DFT results

[r²SCAN+rVV10] CO2/fluorinated β-Ga2O3(010) (F_t 2.9 nm⁻², F_br 8.7 nm⁻²), coverage 0.73 per nm², intact (remark: the surface is metastable, as it has a lower form): shortest bond from adsorbate O to surface Ga = 2.13 Å, largest change in C-O bond length on adsorption = 0.018 Å